compound & space group & system & method & remark & top zone-centre optical mode [cm-1] \\
\hline
CuCoWTi & Pmmm & uniaxial strain ∥ [001]: -1% & DFT (r2SCAN) & without LO-TO splitting & 337 \\